Simulation summary

At the r2SCAN+rVV10 level, CsPt4P3 (P4/mmm) shows a ΔEf of -0.47 eV/atom.
At the r2SCAN+rVV10 level, monoclinic CaAlTeI3 (P2_1/m) shows a magnetic moment per atom of 0.00 μB per atom.
According to PBE, BaLaS2 (R-3m) has an average volume per atom of 28.7 Å³/atom.
At the PBEsol energies in the five-frequency model level, an isolated Hf atom in bulk Rh subjected to −1.4 GPa at 770 °C (remark: positive pressure is hydrostatic tension) shows an activation energy Q for solute diffusion of 3.96 eV.
According to PBE, Au3Cd (I4/mmm) has a magnetic moment per atom of 0.00 μB per atom.
According to r2SCAN, rhombohedral SrMgS2 (R-3m) has a bulk modulus B0 of 63 GPa.
According to LDA, rhombohedral K3Na3La4O9 (R3m) has a ΔEf of -2.63 eV/atom.
At the r2SCAN level, the (105) tetragonal Ce2BiN2 surface (I4/mmm) shows a γ_surf of 0.87 J m⁻².
At the r2SCAN level, monoclinic AgAuS2 (C2/m) shows a magnetic moment per atom of 0.00 μB per atom.
At the r2SCAN level, ThPd3Al2 (P6/mmm) shows a largest local moment of 0.14 Bohr magnetons, a magnetisation μ0M of 0.05 T, an absolute spin polarisation at the Fermi level of 7 % and a ferromagnetic stabilization energy relative to the lowest competing magnetic order of 26 meV per magnetic atom.
According to r2SCAN+rVV10, orthorhombic La2Rh3 (Cmce) has an average volume per atom of 20.9 Å³/atom.
At the r2SCAN+rVV10 level, trigonal Ga2MoO6 (P-31m) shows a magnetic moment per atom of 0.00 μB per atom.
At the r2SCAN level, 1000 °C-grown GaAs + 20% GaP alloy (anion share 0.4, Be dopant at 10^16.7 atoms/cm³) shows a log₁₀ of the hole density in cm⁻³ of 16.69, an acceptor level measured from the valence-band edge of 0.0240 eV, a base-10 logarithm of the compensating charge per cubic centimeter of 12.41 and a supersaturation of the dopant of -1.53 eV.
At the DD-r2SCANH level, rhombohedral Ca3(PO4)2 (R-3m) shows an offset of the lowest direct gap above the band gap computed with DD-r²SCANH of 0.00 eV.
According to PBEsol, orthorhombic Cs2ZnO2 (Ibam) has a ΔEf of -1.29 eV/atom.
At the HSE06 level, BeNiF6 (P21/c) shows a theoretical smallest valence-to-conduction band separation at the same k-point of 3.64 eV.
According to r2SCAN+D4, the (100) orthorhombic Mo3O2S7 surface (Amm2) (alternate slab termination) (remark: may be polar) has a γ_surf of 3.83 J m⁻².
At the HSE06 level, HgTeO2F4 (P-1) shows a theoretical electronic band gap of 4.00 eV.
According to r2SCAN, interstitial H in Lu2Pt (Pnma) has a H–host binding energy for a single guest atom of 0.48 eV, a ΔV_rel(H_i) of 0.9 Å3 and a change in total magnetization of the cell upon insertion of one H atom of 0.00 Bohr magnetons.
According to an optimally tuned hybrid with spin-orbit coupling, trigonal PbCdTeO6 (P312) has a theoretical electronic band gap of 2.64 eV.
At the rev-vdW-DF2 level, vacancy-ordered double perovskite Cs2ZrBr6 (Fm-3m) shows an average volume per atom of 35.0 Å³/atom.
According to HSE06, tetragonal Cs2IBr (P4/mmm) has a theoretical electronic band gap of 4.92 eV.
At the r2SCAN level, the (211) cubic MoAl12 surface (Im-3) shows a workfunction of 4.24 eV.
At the r2SCAN level, orthorhombic CoGeTe (Pbca) shows a magnetic moment per atom of 0.00 μB per atom.